Calculated properties

Formula, Space group, Method, Electronic density of states N(E_F) with SO coupling [per eV per atom]
La2IrGa7, P-4m2, r2SCAN, 0.38